DFT results

low-density non-crystalline InGaZnO4 (mass density 5.24 g/cm³), O atom (bonded to 1 In and 2 Ga at 1.82 to 2.29 Å), quenched, defect-free, sample ID 3; r2SCAN meta-GGA (remark: such values missed their lab check; a learned potential made the glass); ¹⁷O QCC (C_Q): 4.69 MHz; EFG tensor asymmetry: 0.28